1. MgZnTh2N4 in Pmm2: DFT-PBEsol calculated band gap 0.53 eV
2. ZnTa$_{2}$O$_{6}$ in #12: DFT-HSE06 calculated band gap 5.63 eV; vs experiment: ZnTa2O6 (Pbcn): band gap 4.36 eV
3. Ca$_{3}$SnSe$_{4}$ in #65: TASK calculated band gap 2.79 eV
4. TiOsP in P-62m: HSEsol calculated band gap 0.00 eV; vs experiment: band gap 0 eV (C22 (Fe2P type), a metal, no gap)